Computed values

Ge2 Ru2 Yb1 (I4/mmm, no. 139), (100) facet, 6.3 Å film / r²SCAN / surface energy γ 1.92 J/m^2
Mo2 S8 Ti1 W1 (Pmm2, no. 25) / rVV10 / DOS near EF (about ±0.4 eV) 0.329 states/eV per atom
Ag2 W5 (C2/m, no. 12), (110) facet, 4.4 Å film / HSE06 / computed electronic band gap 0.00 eV
Ba1 Nb4 O6 (P4/mmm, no. 123), B atom occupying an O lattice site (6-fold site), 1 in 24 / PBEsol / substitution energy E_sub 6.89 eV
Ba2 Na1 O6 Ru1 (Fm3̄m, no. 225), (110) facet, 11.6 Å film / r²SCAN+rVV10 / vacuum work function 4.73 eV
La8 Zn1 (I4/mmm, no. 139), (110) facet, 22.6 Å film / r²SCAN / surface energy γ 0.68 J/m^2
Ir1 Mo3 (Pm3̄n, no. 223), Pd atom occupying an Ir lattice site, 1 in 8 / r²SCAN / substitution energy E_sub 0.87 eV
Mg2 Pb4 S5 Se1 (Pmm2, no. 25), neutral Pb-on-Mg antisite defect (next to 4 S and 2 Se), 24-atom cell, from the pure elements / LDA (remark: doubtful: it includes the strain energy of another functional's geometry) / defect formation enthalpy ΔHf 1.48 eV
Al1 V3 Zr2 (R3̄m, no. 166) / vdW-DF-cx / DOS near EF (about ±0.4 eV) 1.508 states/eV per atom / polycrystalline shear modulus in the Voigt-Reuss-Hill approximation 44.04 GPa / polycrystalline Young's modulus (Hill) 119.7 GPa / elastic stiffness c11 190.0 GPa / elastic stiffness c12 128.3 GPa / elastic stiffness c13 98.67 GPa
Ag1 Bi1 Sn1 (F4̄3m, no. 216), Hg atom occupying an Ag lattice site, 1 in 8 / TM (remark: doubtful: it includes the strain energy of another functional's geometry) / substitution energy E_sub 0.24 eV
Hf4 Sc1 Zn5 (P4/mmm, no. 123) / PBEsol / elastic stiffness c33 147.3 GPa / elastic stiffness c44 84.19 GPa / Poisson's ratio νH in the Hill approximation 0.310 / longitudinal acoustic velocity (polycrystalline average) 4.218 km/s / polycrystalline shear wave velocity 2.213 km/s / θD from the mean sound velocity 284.5 K
Au1 Cu2 Sn3 (P6₃/mmc, no. 194), Sb atom occupying a Sn lattice site (next to 3 Au and 3 Cu), 1 in 18 / WC / DOS near EF (about ±0.4 eV) 0.322 states/eV per atom
Al1 N7 Sc6 (Immm, no. 71), Hf atom occupying a Sc lattice site (site 2 of 3), 8.33% Hf / HSE06 / computed max. energy gap near EF 1.022 eV / computed electronic gap between occupied and empty levels 0.000 eV
SrCaCu2P2 (P-3m1) / PET-OMAD-S (machine-learned potential) / volume per atom 18.9 A^3/atom
Al2 B1 Ir6, film with its surfaces parallel to the (111) planes, about 9 Å thick (on the ordered crystal's own axes), with Cd for the outermost Al / HSE06 / computed electronic band gap 0.00 eV
Ta3W2Mo3 (Immm), (010) surface, 9.0 Å film / LDA / vacuum work function 4.55 eV
Cr3Si-type V₃Pt / vdW-DF2 / DOS near EF (about ±0.4 eV) 1.397 states/eV per atom
I2 N2 S1 (P2₁/c, no. 14), nanosheet, 1 layer / rev-vdW-DF2 / cleavage energy 0.19 J/m^2
In1 N1 Sc1 Ti1 Zn1 (Pmmm, no. 47) / LDA (remark: doubtful: it includes the strain energy of another functional's geometry) / alloy formation enthalpy from the P4/mmm parent compounds Sc₂TiZnN and In₂TiZnN -62.48 meV/atom
CsHgBrI2 (P21/m), (001) surface, 8.2 Å film / LDA / valence band maximum below the vacuum level 6.04 eV
ZrCo4Pd (F-43m), neutral Zr-on-Pd antisite, 24-atom cell, from the pure elements / MACE-MPA-0 (machine-learned potential) / defect formation enthalpy ΔHf -0.54 eV
N3 Nb2 Ti1 (P6̄m2, no. 187), H atom occupying a N lattice site (site 2 of 3), 5.56% H / r²SCAN / DOS near EF (about ±0.4 eV) 0.363 states/eV per atom
O2 Sc2 Sn1 (I4/mmm, no. 139), (100) facet, 3.6 Å film / rVV10 / surface energy γ 0.99 J/m^2
Co1 Ni2 (C2/c, no. 15) / HSE06 / computed electronic band gap 0.00 eV